At the DFT (PBEsol) level, Au2Ag3 (R-3m, #166) (remark: without LO-TO splitting) shows an ω_max(Γ) of 167 cm⁻¹. At the DFT (PBEsol) level, Rb2AuCuSe2 (C2/m, #12) (remark: without LO-TO splitting) shows an ω_max(Γ) of 316 cm⁻¹. At the DFT (r2SCAN) level, Ag3Sb (Pmmn, #59) (+0.75% equibiaxial strain in (010)) (remark: without LO-TO splitting) shows an ω_max(Γ) of 136 cm⁻¹. At the MACE-MPA-0 (machine-learned potential) level, ZnPt2In (Pmm2, #25) (-0.5% equibiaxial strain in (010)) (remark: without LO-TO splitting) shows an ω_max(Γ) of 178 cm⁻¹. At the MACE-MPA-0 (machine-learned potential) level, La2Au4ZnGaIn2 (C222) (remark: without LO-TO splitting) shows an ω_max(Γ) of 161 cm⁻¹. According to DFT (PBEsol), MgPt2Al (I4/mmm) (remark: without LO-TO splitting) has an ω_max(Γ) of 351 cm⁻¹. According to EAM (force field), L21 TiCo2Al (ε_[110] = +2%, uniaxial) (remark: doubtful; without LO-TO splitting) has an ω_max(Γ) of 289 cm⁻¹. According to rVV10, BaBi2O4 (C2/m, #12) (external pressure of 4.5 GPa) (remark: without LO-TO splitting) has an ω_max(Γ) of 622 cm⁻¹. At the HSE03 level, V2Pd5Pt (I4/mmm) (remark: not the ground state; without LO-TO splitting) shows an ω_max(Γ) of 244 cm⁻¹. According to DFT (r2SCAN), TiCo2Pt (P4/mmm) (-2.25% biaxial strain in the (001) plane) (remark: doubtful; without LO-TO splitting) has an ω_max(Γ) of 272 cm⁻¹. At the AM05 level, LiIn3 (I4/mmm, #139) (remark: without LO-TO splitting) shows an ω_max(Γ) of 244 cm⁻¹. At the DFT (PBEsol) level, Ag2Al2S2TeSe (P1) (remark: without LO-TO splitting) shows an ω_max(Γ) of 419 cm⁻¹. At the MACE-MPA-0 (machine-learned potential) level, Sn2PbSi (I-42d, #122) (ε_[110] = +2%, uniaxial) (remark: without LO-TO splitting) shows an ω_max(Γ) of 246 cm⁻¹. At the Stillinger-Weber (force field) level, ordered Hg0.4Zn0.6S0.4Te0.6 (Imm2, #44) (ε_[100] = -1%, uniaxial) (remark: without LO-TO splitting) shows an ω_max(Γ) of 418 cm⁻¹. At the DFT (PBEsol) level, Ga6AlAsSb6 (Imm2) (+1% uniaxial strain along [100]) (remark: without LO-TO splitting) shows an ω_max(Γ) of 318 cm⁻¹. At the SevenNet-0 (machine-learned potential) level, Heusler FeCo2Ge (Fm-3m) (+2.4% uniaxial strain along [110], other dimensions held) (remark: without LO-TO splitting) shows an ω_max(Γ) of 223 cm⁻¹.